DFT results

MgInAlTe4 [I-4, tetragonal] | LDA | mean electron mass 0.38 electron masses
W2N3Cl3 [Pm, monoclinic] | rVV10 (remark: doubtful) | mean electron mass 1.55 electron masses
SiC [P3m1, trigonal], +2% (11-20) biaxial strain, out-of-plane dimension fixed | MGGAC | mean electron mass 0.36 electron masses [measured: unstrained SiC (phase not stated): electron mass 0.6 m_e (mean value)]
Cd3ZnSe4 [R3m] | SCAN | mean electron mass 0.09 electron masses